Calculated properties

formula, space group, theory, incompressibility [GPa], experiment
cadmium sulfide, No. 194, PBEsol, 82, "CdS (hexagonal, P63mc): bulk modulus = 59 GPa (293 K, polycrystal average from single-crystal data)"
K5PS4Cl2, Amm2, PBE, 13, -
Hf4Zn3, No. 191, PET-OMat-S (machine-learned potential), 102, -
Rb6AuCuO2, No. 187, MACE-MPA-0 (machine-learned potential), 10, -
NbReP, Pnma, SevenNet-l3i5 (machine-learned potential), 283, -
HfV3C4, No. 12, GFN1-xTB (tight binding), 209, -
TaWO5, No. 38, PET-OMat-S (machine-learned potential), 200, -
Co3Ni4Cu, No. 156, MACE-MPA-0 (machine-learned potential), 191, -